{"compound": "MoP", "space_group": "P-6m2", "method": "DFT-PBE", "lattice parameter along the a axis [Å]": 3.243, "unit-cell parameter c [Å]": 3.196, "calculated density [g/cm^3]": 7.240, "mean distance to the closest neighbouring atom [Å]": 2.462, "experiment": "a = 3.23, c = 3.207 Å (WC type, hexagonal), density 7.5 g/cm³"}